Relaxed structures from a DFT study of these cases:
- an O vacancy with added H near the interface of amorphous ZrO2 on amorphous SiO2
- an O vacancy near the interface of amorphous ZrO2 on amorphous SiO2

They can include metastable forms and reference structures, such as a clean host or a free molecule. Learned potentials proposed many of the starting structures, and made any amorphous part.

A periodic cell (HO149Si35Zr40, charge +3), relaxed in r2SCAN:
225
Lattice="11 0 0 0 11 0 0 0 24.5741" pbc="T T T"
Si 7.965 2.307 0.219
Zr 3.238 10.724 0.211
O 7.031 3.681 0.259
O 0.633 8.626 0.402
O 1.181 3.247 0.515
Zr 4.304 7.54 0.868
O 7.01 1.192 0.978
O 9.298 2.74 1.062
Zr 10.656 4.655 1.072
O 8.792 5.758 1.147
O 6.218 8.015 1.236
O 1.55 0.21 1.296
Zr 10.745 10.258 1.255
O 8.967 8.626 1.417
Zr 7.22 10.001 1.52
O 3.962 0.792 1.854
Zr 2.24 2.098 2.026
O 3.308 9.152 1.976
O 9.037 0.071 2.068
O 0.559 5.958 2.335
O 4.152 3.261 2.462
O 3.412 6.596 2.482
Zr 5.647 1.875 2.669
Zr 7.782 4.903 2.68
O 0.217 1.643 2.979
O 7.372 2.932 3.014
O 0.194 9.045 2.968
O 5.801 10.714 2.994
Zr 9.249 1.872 3.118
O 9.727 4.172 3.14
Zr 1.697 7.635 3.258
O 1.717 3.628 3.396
O 7.541 9.111 3.39
O 5.872 5.331 3.455
Zr 9.341 8.228 3.485
Zr 3.711 10.403 3.549
Zr 3.811 4.928 3.654
O 2.575 1.021 3.9
O 8.199 6.474 3.946
Zr 0.258 5.036 4.339
O 8.206 0.556 4.488
O 10.895 7.135 4.601
O 2.786 8.706 4.599
O 5.394 1.614 4.659
O 2.136 5.966 4.667
Zr 1.099 2.038 4.932
Zr 6.698 10.086 4.943
O 9.908 2.378 5.223
Zr 6.562 6.169 5.328
O 3.757 3.761 5.429
O 4.663 10.182 5.367
O 0.236 0.169 5.538
O 6.141 8.167 5.535
O 9.161 8.954 5.468
O 4.482 6.209 5.579
O 7.251 4.299 5.659
O 1.129 3.866 5.875
O 9.972 5.269 5.963
Zr 9.257 0.38 6.178
Zr 4.177 8.252 6.205
Zr 4.359 2.018 6.278
O 2.37 1.357 6.492
Zr 8.846 3.678 6.503
Zr 9.947 7.334 6.47
Zr 2.663 5.07 6.67
O 7.394 10.579 6.868
O 7.989 6.659 7.015
O 0.34 8.603 7.242
Zr 1.282 10.699 7.184
O 8.373 1.853 7.293
O 2.757 9.381 7.465
O 5.842 2.783 7.607
O 0.899 5.943 7.734
O 4.767 0.579 7.803
O 3.273 6.818 7.759
O 10.446 0.068 8.033
O 5.063 8.701 8.08
O 3.267 3.73 8.156
Zr 6.789 0.909 8.327
O 5.672 5.707 8.396
O 0.538 3.18 8.508
O 8.946 4.245 8.566
Zr 1.603 7.756 8.604
Zr 7.721 6.079 8.944
O 2.171 0.426 9.04
Zr 3.985 10.231 9.092
Zr 5.169 3.794 9.201
O 9.725 6.791 9.198
Zr 10.943 4.864 9.289
Zr 4.804 7.271 9.461
Zr 2.007 2.398 9.563
O 8.581 1.077 9.729
O 6.123 10.436 9.697
O 6.897 7.659 9.84
O 3.119 8.433 9.863
O 0.417 9.154 9.928
Zr 10.297 10.964 9.994
O 6.292 2.177 10.109
O 6.938 4.576 10.231
O 1.045 6.468 10.329
O 3.891 2.616 10.371
Zr 8.25 3.038 10.37
O 0.335 1.506 10.82
O 3.911 5.591 10.78
Zr 10.354 7.722 10.923
O 9.097 9.465 10.934
O 1.387 3.935 10.986
O 9.816 4.195 10.984
Zr 7.061 9.358 11.076
O 4.006 10.681 11.344
O 5.108 8.349 11.41
H 4.527 5.585 11.532
Zr 4.941 1.546 11.778
O 8.778 6.763 11.813
Zr 1.975 5.637 12.085
O 6.979 0.16 12.158
O 8.816 2.161 12.326
Zr 10.87 2.904 12.291
Si 4.172 9.348 12.287
O 0.507 7.087 12.684
O 3.295 1.986 12.8
O 6.276 2.398 13.008
O 2.85 8.736 12.983
Si 7.546 1.389 13.083
O 7.167 8.252 13.094
Si 8.29 7.057 13.302
O 0.862 4.435 13.5
O 3.312 6.051 13.494
O 0.693 1.788 13.639
O 5.128 9.784 13.57
Si 2.255 1.531 13.947
O 7.7 5.816 14.14
O 9.472 7.794 14.136
O 2.36 10.95 14.107
Si 0.049 7.493 14.228
Si 6.139 8.748 14.317
Si 2.291 9.401 14.39
O 7.931 0.901 14.559
O 0.801 8.841 14.626
O 9.623 4.188 14.715
O 5.354 7.397 14.694
Si 4.286 6.147 14.79
O 5.014 4.703 14.908
Si 0.178 4.666 15.009
O 0.348 6.264 15.218
O 2.673 2.305 15.277
O 7.161 9.478 15.327
Si 8.269 4.881 15.36
O 3.163 9.114 15.699
Si 7.9 10.874 15.813
O 7.173 3.836 15.923
Si 5.566 3.902 16.221
O 3.523 6.363 16.204
O 0.66 3.924 16.329
O 9.411 10.823 16.391
O 4.957 2.417 16.459
O 8.757 5.826 16.568
Si 3.411 1.971 16.672
O 3.177 0.427 17.035
O 7.041 0.353 17.087
O 0.402 1.383 17.135
Si 3.482 9.855 17.108
O 5.052 9.767 17.333
Si 0.965 2.867 17.543
O 5.075 4.732 17.539
Si 4.302 6.165 17.626
Si 10.094 0.575 17.674
O 2.57 2.834 17.76
O 5.498 7.232 17.802
Si 6.301 10.359 18.124
Si 8.922 5.759 18.183
O 2.704 9.086 18.276
O 9.186 1.702 18.437
O 10.293 6.498 18.589
O 7.165 9.056 18.575
O 8.811 4.239 18.679
O 3.248 6.481 18.808
O 10.382 10.459 18.803
O 0.23 3.294 18.918
O 7.752 6.523 18.932
Si 6.581 7.585 18.944
Si 9.663 3.018 19.271
Si 2.682 7.909 19.386
O 5.935 0.175 19.461
O 1.182 7.73 19.846
Si 10.686 7.206 19.989
Si 9.806 10.112 20.283
O 5.957 7.453 20.426
O 9.783 8.499 20.394
O 8.325 10.697 20.571
O 3.56 8.38 20.676
Si 6.874 0.379 20.76
O 9.438 2.859 20.873
O 7.002 1.963 21.015
O 10.549 6.092 21.172
Si 4.714 7.54 21.444
O 10.789 10.832 21.357
Si 8.136 2.766 21.832
O 4.06 6.122 21.872
O 6.119 10.721 22.03
O 7.614 4.231 22.277
Si 10.72 6.521 22.726
O 1.058 7.49 22.677
Si 0.339 0.305 22.784
O 0.917 1.834 22.75
O 5.32 8.314 22.759
O 2.526 4.051 22.901
O 5.101 4.072 23.112
Si 3.809 5.057 23.082
O 1.64 10.263 23.112
O 9.426 7.358 23.19
Si 6.059 9.686 23.238
O 8.36 1.976 23.254
Si 6.587 4.553 23.492
Si 1.906 2.758 23.656
Si 1.528 8.655 23.657
O 10.895 5.325 23.809
O 6.654 6.094 23.89
O 10.35 0.043 24.014
O 7.489 9.39 23.957
O 3.094 8.627 24.091
O 3.023 1.756 24.299
O 3.743 5.904 24.455
Zr 8.045 7.387 24.54
O 5.229 10.271 24.521

A periodic cell (HO149Si35Zr40, charge +2, net moment 1 μB), relaxed in r2SCAN:
225
Lattice="11 0 0 0 11 0 0 0 24.5741" pbc="T T T"
Zr 8.004 7.389 0.031
Si 7.973 2.396 0.144
O 6.994 3.703 0.074
Zr 3.223 10.79 0.211
O 0.667 8.695 0.433
O 1.154 3.311 0.544
O 7.024 1.274 0.92
Zr 4.292 7.606 0.885
O 9.288 2.832 1.028
Zr 10.593 4.712 1.124
O 6.208 8.035 1.207
Zr 10.738 10.337 1.229
O 1.542 0.298 1.286
O 8.691 5.887 1.416
O 8.998 8.742 1.368
Zr 7.239 10.098 1.469
O 3.941 0.882 1.853
O 9.041 0.173 2.015
Zr 2.23 2.177 2.042
O 3.285 9.235 1.965
O 0.614 5.969 2.314
O 4.188 3.367 2.452
O 3.435 6.701 2.516
Zr 5.677 1.96 2.617
O 5.804 10.793 2.924
O 0.234 1.712 2.983
O 7.376 3.051 2.957
O 0.198 9.157 2.955
Zr 9.259 1.968 3.093
Zr 7.83 5.039 3.087
O 9.793 4.216 3.204
Zr 1.686 7.732 3.26
O 7.52 9.148 3.308
O 1.741 3.671 3.438
Zr 9.339 8.308 3.403
Zr 3.705 10.485 3.528
O 5.901 5.487 3.631
Zr 3.886 5.018 3.66
O 2.6 1.1 3.951
O 8.295 6.661 4.3
O 8.187 0.659 4.383
Zr 0.351 5.088 4.36
O 10.909 7.186 4.48
O 5.451 1.684 4.605
O 2.702 8.835 4.624
O 2.183 6.041 4.687
Zr 6.703 10.155 4.863
Zr 1.131 2.101 4.962
O 9.968 2.455 5.23
O 9.21 9.118 5.339
O 4.686 10.234 5.288
O 3.895 3.868 5.406
O 0.26 0.262 5.531
O 7.53 4.413 5.474
O 6.176 8.23 5.539
Zr 6.533 6.242 5.658
O 4.469 6.337 5.663
O 1.242 3.909 5.916
Zr 9.219 0.467 6.106
O 10.15 5.361 6.056
Zr 4.523 2.113 6.278
Zr 9.81 7.388 6.3
Zr 4.183 8.402 6.256
O 2.445 1.541 6.632
Zr 8.979 3.742 6.597
Zr 2.789 5.197 6.652
O 7.328 10.717 6.751
O 8.041 6.734 7.119
O 0.467 8.224 7.146
Zr 0.971 10.254 7.064
O 8.46 1.903 7.295
O 2.798 9.543 7.515
O 5.973 2.829 7.591
O 4.865 0.563 7.669
O 3.358 6.937 7.747
O 9.995 10.465 7.778
O 3.448 3.75 8.064
O 1.251 5.669 8.052
O 5.14 8.766 8.058
Zr 6.83 0.958 8.328
O 5.845 5.751 8.274
Zr 2.022 2.201 8.527
O 0.264 3.056 8.48
O 8.975 4.328 8.58
O 1.159 0.362 8.727
Zr 1.684 7.641 8.757
Zr 7.836 6.063 9.089
Zr 4.062 10.359 9.13
Zr 5.27 3.884 9.255
O 9.851 6.685 9.318
Zr 10.969 4.77 9.415
Zr 4.905 7.335 9.439
O 8.511 1.089 9.748
O 3.446 1.389 9.715
O 6.132 10.473 9.707
H 3.124 5.222 9.778
O 3.211 8.504 9.848
O 0.456 9.043 9.832
Zr 10.29 10.859 9.785
O 6.948 7.657 9.87
O 6.082 2.198 10.177
O 6.976 4.584 10.293
O 3.827 5.571 10.351
O 1.113 6.521 10.463
Zr 8.15 2.898 10.684
O 9.151 9.376 10.827
O 1.506 4.021 10.865
Zr 10.416 7.715 11.002
O 0.049 1.155 11.065
O 9.912 3.87 11.087
Zr 7.12 9.391 11.104
O 5.153 8.349 11.412
O 4.012 10.662 11.429
Zr 4.297 1.735 11.597
O 8.845 6.635 11.809
Zr 0.343 2.761 12.114
Zr 2.029 5.641 12.146
Si 4.23 9.322 12.329
O 7.291 10.875 12.366
O 2.532 2.121 12.578
O 8.1 2.36 12.558
O 0.567 7.074 12.763
O 2.865 8.736 12.982
O 5.597 1.756 13.063
O 7.213 8.146 13.083
Si 7.128 1.232 13.225
Si 8.328 6.954 13.288
O 0.957 4.462 13.514
O 3.451 6.043 13.454
O 5.174 9.683 13.625
O 0.412 1.898 13.93
Si 1.968 1.523 14.027
O 2.194 10.947 14.049
O 7.732 5.731 14.142
O 9.496 7.712 14.135
Si 0.074 7.443 14.296
Si 6.22 8.663 14.321
Si 2.274 9.394 14.369
O 0.816 8.798 14.701
O 7.526 0.964 14.762
Si 4.381 6.093 14.778
O 5.47 7.312 14.755
O 9.668 4.197 14.861
O 5.06 4.625 14.92
Si 0.235 4.617 15.011
O 2.822 2.221 15.175
O 0.388 6.22 15.281
Si 8.309 4.891 15.422
O 7.198 9.402 15.367
O 3.225 9.134 15.629
Si 7.8 10.849 15.885
O 7.221 3.851 16.018
Si 5.61 3.85 16.249
O 3.585 6.33 16.178
O 0.8 3.873 16.305
O 9.363 10.895 16.328
O 5.048 2.342 16.448
Si 3.502 1.901 16.61
O 8.706 5.936 16.596
O 3.253 0.369 16.991
O 0.449 1.333 17.099
Si 3.474 9.79 17.085
O 7.025 0.184 17.254
Si 1.049 2.806 17.507
O 4.998 9.601 17.496
Si 10.094 0.582 17.613
O 5.024 4.633 17.556
Si 4.318 6.099 17.616
O 2.653 2.745 17.702
O 5.579 7.079 17.843
Si 8.979 5.801 18.186
O 2.559 9.031 18.165
Si 6.252 10.216 18.268
O 9.231 1.724 18.397
O 8.967 4.253 18.583
O 10.335 6.57 18.597
O 10.348 10.454 18.748
O 3.238 6.468 18.76
O 7.118 8.938 18.763
O 0.339 3.232 18.898
Si 6.589 7.433 19.046
O 7.825 6.446 19.067
Si 9.757 3.022 19.222
Si 2.675 7.901 19.322
O 5.882 0.093 19.568
O 1.234 7.689 19.936
Si 10.709 7.238 20.023
Si 9.823 10.158 20.258
O 9.841 8.553 20.421
O 5.919 7.216 20.496
O 3.645 8.457 20.512
O 8.337 10.716 20.571
Si 6.895 0.411 20.783
O 9.503 2.895 20.821
O 7.059 2.003 20.932
O 10.499 6.14 21.212
O 10.819 10.919 21.299
Si 4.663 7.584 21.424
Si 8.186 2.812 21.759
O 3.848 6.286 21.934
O 7.623 4.277 22.138
O 6.183 10.87 22.128
O 1.015 7.522 22.724
O 5.291 8.434 22.674
Si 0.341 0.358 22.752
O 0.912 1.892 22.761
Si 10.649 6.589 22.765
O 2.483 4.136 22.948
O 5.08 4.206 22.935
Si 3.767 5.145 23.09
O 1.637 10.308 23.096
O 8.428 2.045 23.191
O 9.384 7.457 23.234
Si 6.051 9.748 23.244
Si 6.586 4.61 23.342
Si 1.879 2.825 23.683
Si 1.523 8.701 23.665
O 6.705 6.146 23.755
O 10.762 5.387 23.858
O 10.343 0.07 23.965
O 7.465 9.406 23.966
O 3.095 8.672 24.076
O 3.015 1.831 24.3
O 3.804 5.925 24.506
O 5.215 10.312 24.538

A periodic cell (HO149Si35Zr40, charge +2, net moment 1 μB), relaxed in r2SCAN:
225
Lattice="11 0 0 0 11 0 0 0 24.5741" pbc="T T T"
Zr 8.015 7.345 0.032
Si 7.965 2.3 0.195
O 6.993 3.627 0.173
Zr 3.238 10.721 0.205
O 0.663 8.622 0.444
O 1.159 3.256 0.519
Zr 4.295 7.535 0.871
O 7.018 1.174 0.95
O 9.293 2.738 1.048
Zr 10.599 4.635 1.106
O 6.21 8.002 1.236
O 1.547 0.217 1.283
O 8.714 5.732 1.258
Zr 10.749 10.263 1.271
O 8.97 8.622 1.436
Zr 7.23 10.013 1.516
O 3.955 0.806 1.834
O 3.324 9.174 1.936
Zr 2.233 2.108 2.021
O 9.039 0.078 2.058
O 0.532 5.947 2.342
O 4.151 3.277 2.46
O 3.393 6.607 2.472
Zr 5.643 1.879 2.65
Zr 7.78 4.922 2.886
O 0.214 1.626 2.968
O 7.363 2.925 2.964
O 0.189 9.066 2.985
O 5.79 10.722 2.97
Zr 9.25 1.875 3.12
O 9.744 4.145 3.18
Zr 1.668 7.631 3.249
O 1.704 3.624 3.395
O 7.545 9.152 3.392
O 5.849 5.386 3.499
Zr 9.329 8.256 3.51
Zr 3.7 10.409 3.532
Zr 3.816 4.939 3.659
O 2.577 1.03 3.882
O 8.213 6.549 4.057
Zr 0.276 5.032 4.361
O 8.216 0.572 4.477
O 5.413 1.614 4.644
O 10.9 7.141 4.608
O 2.771 8.721 4.553
O 2.142 5.975 4.663
Zr 1.108 2.032 4.936
Zr 6.671 10.124 4.935
O 9.936 2.377 5.225
O 3.772 3.771 5.412
O 7.404 4.313 5.396
Zr 6.538 6.191 5.445
O 6.114 8.172 5.444
O 4.638 10.201 5.35
O 0.26 0.167 5.548
O 9.184 8.995 5.487
O 4.468 6.2 5.627
O 1.155 3.861 5.877
O 10.008 5.261 6.003
Zr 9.273 0.343 6.165
Zr 4.146 8.256 6.187
Zr 4.376 2.026 6.275
O 2.385 1.361 6.483
Zr 8.856 3.669 6.482
Zr 9.947 7.338 6.471
Zr 2.682 5.075 6.685
O 7.386 10.579 6.84
O 7.981 6.652 7.006
O 8.389 1.841 7.25
Zr 1.303 10.714 7.213
O 0.324 8.594 7.254
O 2.745 9.364 7.437
O 5.88 2.854 7.56
O 0.917 5.923 7.745
O 4.789 0.636 7.787
O 3.27 6.82 7.77
O 10.437 0.056 8.034
O 5.084 8.707 7.966
O 3.28 3.719 8.138
Zr 6.799 0.942 8.294
O 5.714 5.696 8.326
O 0.537 3.165 8.512
O 8.919 4.232 8.567
Zr 1.602 7.75 8.61
O 2.174 0.43 9.04
Zr 7.696 6.068 8.957
Zr 4.069 10.169 9.057
Zr 5.172 3.821 9.182
O 9.72 6.786 9.18
Zr 10.932 4.853 9.276
Zr 4.792 7.323 9.467
Zr 2.019 2.376 9.559
O 6.206 10.476 9.648
O 8.603 1.141 9.718
O 6.916 7.663 9.845
O 3.092 8.428 9.859
O 0.4 9.159 9.937
Zr 10.276 10.964 9.995
O 6.282 2.194 10.073
O 6.912 4.601 10.262
O 1.025 6.461 10.328
O 3.892 2.636 10.373
Zr 8.227 3.053 10.401
O 0.347 1.488 10.832
O 3.898 5.595 10.783
Zr 10.33 7.726 10.906
O 9.062 9.467 10.922
O 1.385 3.932 10.986
O 9.814 4.194 10.988
Zr 7.004 9.342 11.052
O 4.096 10.641 11.339
H 4.517 5.622 11.531
O 5.106 8.259 11.522
Zr 4.954 1.539 11.749
O 8.78 6.754 11.828
Zr 1.976 5.64 12.062
O 6.956 0.173 12.152
O 8.824 2.15 12.345
Zr 10.882 2.896 12.271
Si 4.193 9.327 12.319
O 0.509 7.099 12.678
O 3.297 1.928 12.789
O 6.283 2.42 12.978
O 2.838 8.767 12.997
Si 7.535 1.387 13.079
O 7.186 8.265 13.119
Si 8.294 7.063 13.312
O 0.856 4.438 13.489
O 3.3 6.055 13.499
O 5.125 9.784 13.617
O 0.695 1.806 13.654
Si 2.255 1.528 13.949
O 7.701 5.823 14.155
Si 0.057 7.486 14.223
O 9.479 7.785 14.153
O 2.323 10.956 14.178
Si 6.144 8.736 14.33
Si 2.285 9.402 14.411
O 7.881 0.895 14.569
O 9.622 4.194 14.739
O 5.36 7.383 14.702
O 0.802 8.829 14.652
Si 4.282 6.143 14.784
O 5.01 4.697 14.911
Si 0.184 4.663 14.997
O 0.359 6.258 15.216
O 2.7 2.32 15.265
Si 8.273 4.896 15.373
O 7.152 9.459 15.363
O 3.167 9.102 15.713
Si 7.875 10.869 15.821
O 7.177 3.852 15.941
Si 5.567 3.903 16.223
O 3.527 6.36 16.205
O 0.676 3.917 16.315
O 9.392 10.829 16.389
O 4.974 2.411 16.461
O 8.756 5.846 16.584
Si 3.425 1.97 16.66
O 3.193 0.427 17.026
O 7.017 0.336 17.103
O 0.406 1.376 17.119
Si 3.466 9.85 17.119
O 5.025 9.731 17.399
Si 0.975 2.86 17.524
O 5.06 4.717 17.545
Si 4.314 6.165 17.619
Si 10.095 0.573 17.662
O 2.579 2.823 17.752
O 5.542 7.199 17.779
Si 6.291 10.341 18.147
Si 8.938 5.762 18.194
O 2.645 9.1 18.276
O 9.192 1.701 18.424
O 10.315 6.485 18.609
O 7.165 9.043 18.596
O 8.823 4.236 18.671
O 3.271 6.509 18.802
O 10.394 10.46 18.793
O 0.241 3.287 18.9
Si 6.59 7.565 18.95
O 7.782 6.525 18.966
Si 9.676 3.014 19.258
Si 2.679 7.922 19.387
O 5.935 0.163 19.482
O 1.2 7.689 19.89
Si 10.693 7.194 20.014
Si 9.823 10.114 20.276
O 5.934 7.412 20.414
O 9.803 8.503 20.391
O 8.34 10.694 20.557
O 3.574 8.42 20.655
Si 6.892 0.373 20.766
O 9.463 2.851 20.859
O 7.025 1.958 21.002
O 10.513 6.095 21.204
O 10.801 10.837 21.35
Si 4.699 7.549 21.437
Si 8.161 2.76 21.819
O 3.995 6.157 21.868
O 6.155 10.722 22.045
O 7.622 4.225 22.233
O 1.017 7.48 22.712
O 5.329 8.317 22.739
Si 0.333 0.295 22.792
O 0.902 1.829 22.762
Si 10.668 6.525 22.762
O 2.5 4.06 22.902
O 5.087 4.092 23.024
Si 3.789 5.066 23.065
O 1.632 10.251 23.116
O 8.401 1.968 23.234
O 9.384 7.372 23.226
Si 6.072 9.676 23.243
Si 6.577 4.537 23.441
Si 1.886 2.765 23.664
Si 1.523 8.643 23.675
O 10.818 5.321 23.841
O 6.659 6.074 23.854
O 10.341 0.01 24.01
O 7.488 9.365 23.976
O 3.098 8.61 24.068
O 3.012 1.768 24.294
O 3.756 5.888 24.453
O 5.225 10.27 24.506

A periodic cell (HO149Si35Zr40, charge +3), relaxed in r2SCAN:
225
Lattice="11 0 0 0 11 0 0 0 24.5741" pbc="T T T"
Zr 8.001 7.395 0.005
Si 7.964 2.409 0.121
O 6.979 3.712 0.067
Zr 3.225 10.813 0.167
O 0.653 8.717 0.413
O 1.148 3.312 0.527
Zr 4.299 7.626 0.85
O 7.024 1.287 0.912
O 9.283 2.844 1.002
Zr 10.601 4.72 1.093
O 6.214 8.048 1.194
Zr 10.745 10.369 1.21
O 1.565 0.307 1.261
O 9 8.761 1.336
O 8.703 5.913 1.412
Zr 7.236 10.102 1.438
O 3.957 0.898 1.819
O 9.037 0.178 2.005
Zr 2.242 2.185 2.007
O 3.269 9.231 1.957
O 0.649 5.968 2.28
O 4.207 3.392 2.443
O 3.467 6.715 2.503
Zr 5.689 1.981 2.585
O 0.236 1.7 2.942
O 0.213 9.18 2.925
O 5.804 10.8 2.909
O 7.383 3.078 2.952
Zr 9.262 1.979 3.053
Zr 7.858 5.066 3.083
O 9.808 4.225 3.18
Zr 1.706 7.755 3.211
Zr 9.353 8.324 3.349
O 7.521 9.148 3.284
O 1.739 3.656 3.429
Zr 3.714 10.494 3.494
Zr 3.933 5.053 3.643
O 5.935 5.512 3.655
O 2.613 1.107 3.913
Zr 0.382 5.094 4.312
O 8.331 6.685 4.298
O 8.175 0.675 4.366
O 10.946 7.203 4.416
O 5.47 1.699 4.585
O 2.714 8.836 4.614
O 2.208 6.036 4.677
Zr 6.704 10.162 4.816
Zr 1.147 2.102 4.923
O 9.996 2.44 5.185
O 9.257 9.162 5.287
O 4.688 10.257 5.274
O 3.926 3.88 5.398
O 0.293 0.254 5.517
O 7.557 4.441 5.515
O 6.175 8.249 5.53
O 4.474 6.356 5.649
Zr 6.55 6.26 5.684
O 1.259 3.897 5.922
Zr 9.258 0.456 6.044
O 10.186 5.379 5.992
Zr 4.536 2.118 6.239
Zr 9.856 7.409 6.216
Zr 4.182 8.418 6.222
O 2.481 1.524 6.576
Zr 9.041 3.74 6.564
Zr 2.793 5.204 6.618
O 7.346 10.699 6.733
O 8.109 6.843 7.085
O 0.492 8.207 7.146
Zr 0.976 10.235 7.053
O 8.524 1.886 7.267
O 2.812 9.554 7.52
O 6.061 2.799 7.593
O 4.868 0.602 7.692
O 3.372 6.943 7.742
O 9.989 10.471 7.766
O 3.514 3.713 8.015
O 5.157 8.801 8.05
O 1.297 5.648 8.107
O 5.945 5.78 8.106
Zr 6.885 0.9 8.252
Zr 2.066 2.177 8.47
O 9.109 4.432 8.483
O 0.34 3.048 8.579
O 1.16 0.364 8.7
Zr 1.697 7.635 8.775
Zr 7.946 6.143 9.011
Zr 5.363 3.986 9.085
Zr 4.068 10.363 9.116
O 9.92 6.723 9.373
Zr 4.939 7.348 9.396
Zr 0.007 4.779 9.461
O 6.121 10.534 9.744
O 8.405 1.183 9.78
O 3.4 1.398 9.773
H 3.188 5.192 9.806
O 6.967 7.676 9.837
O 3.245 8.479 9.845
O 0.474 9.084 9.843
Zr 10.293 10.873 9.766
O 7.075 4.631 10.134
O 4.043 5.428 10.201
O 5.794 2.489 10.447
O 1.167 6.568 10.534
Zr 8.072 2.927 10.791
O 9.142 9.406 10.807
O 1.513 4.082 10.978
Zr 10.444 7.766 11.043
O 0.019 1.142 11.078
O 9.877 3.82 11.103
Zr 7.115 9.387 11.128
O 5.162 8.312 11.401
O 3.989 10.599 11.458
Zr 4.259 1.605 11.659
O 8.881 6.679 11.845
Zr 0.346 2.744 12.134
Zr 1.928 5.671 12.295
Si 4.218 9.243 12.342
O 7.295 10.868 12.39
O 2.519 2.122 12.603
O 7.935 2.401 12.65
O 0.501 7.096 12.845
O 2.838 8.679 12.988
O 7.199 8.128 13.096
O 5.489 1.582 13.172
Si 7.06 1.186 13.3
Si 8.328 6.952 13.322
O 3.449 6.013 13.485
O 0.889 4.456 13.593
O 5.159 9.622 13.628
O 0.399 1.858 13.932
O 2.213 10.922 14.021
Si 1.956 1.495 14.053
O 7.738 5.695 14.132
O 9.445 7.722 14.226
Si 6.212 8.625 14.349
Si 0.02 7.464 14.39
Si 2.265 9.372 14.377
O 0.798 8.814 14.744
O 7.51 0.927 14.814
Si 4.377 6.059 14.817
O 5.476 7.267 14.782
O 5.037 4.584 14.947
O 9.643 4.176 14.957
Si 0.196 4.619 15.103
O 2.799 2.193 15.203
O 0.354 6.228 15.352
O 7.189 9.37 15.386
Si 8.271 4.888 15.457
O 3.235 9.101 15.616
Si 7.809 10.804 15.921
O 7.194 3.841 16.052
O 3.573 6.306 16.206
Si 5.586 3.816 16.283
O 9.38 10.865 16.323
O 0.811 3.871 16.365
O 5.041 2.301 16.464
Si 3.496 1.861 16.632
O 8.636 5.971 16.606
O 3.243 0.326 16.986
O 0.453 1.316 17.104
Si 3.486 9.751 17.078
O 7.063 0.13 17.304
Si 1.058 2.777 17.547
O 5.016 9.572 17.468
Si 10.094 0.567 17.614
O 4.988 4.593 17.585
O 2.662 2.703 17.734
Si 4.289 6.062 17.654
O 5.548 7.04 17.891
O 2.569 8.988 18.148
Si 8.96 5.808 18.188
Si 6.246 10.169 18.291
O 9.229 1.717 18.382
O 9.017 4.25 18.528
O 10.3 6.612 18.58
O 3.2 6.43 18.788
O 7.096 8.889 18.805
O 10.331 10.441 18.751
O 0.351 3.186 18.941
O 7.799 6.387 19.107
Si 6.571 7.385 19.087
Si 9.756 3.011 19.213
Si 2.66 7.882 19.326
O 5.845 0.06 19.57
O 1.21 7.718 19.931
Si 10.687 7.258 20.012
Si 9.793 10.162 20.258
O 9.812 8.559 20.438
O 5.91 7.176 20.54
O 3.644 8.45 20.501
O 8.307 10.725 20.563
Si 6.861 0.412 20.774
O 9.462 2.904 20.804
O 7.017 2.006 20.915
O 10.495 6.144 21.191
O 10.788 10.934 21.291
Si 4.644 7.58 21.434
Si 8.145 2.818 21.736
O 3.807 6.298 21.942
O 7.588 4.283 22.125
O 6.152 10.878 22.127
Si 0.326 0.377 22.732
O 0.9 1.909 22.736
Si 10.649 6.594 22.74
O 1.009 7.532 22.711
O 5.271 8.433 22.686
O 2.457 4.155 22.936
O 5.053 4.216 22.94
Si 3.742 5.156 23.091
O 1.622 10.326 23.074
O 8.399 2.05 23.169
O 9.38 7.453 23.215
Si 6.041 9.749 23.234
Si 6.562 4.618 23.336
Si 1.509 8.72 23.645
Si 1.866 2.837 23.657
O 10.761 5.391 23.834
O 6.686 6.153 23.757
O 7.464 9.412 23.942
O 10.337 0.105 23.958
O 3.082 8.698 24.059
O 3.012 1.848 24.27
O 3.783 5.937 24.508
O 5.219 10.304 24.545
